Simulation summary

## LuFe4Ge2 (Pnnm)
DFT-r2SCAN results
heat of formation: -0.28 eV per atom

## SrAuIn2 (Cmcm)
DFT-r2SCAN results
(ρλ)_max (worst transport axis): 28.7 ×10⁻¹⁶ Ω m²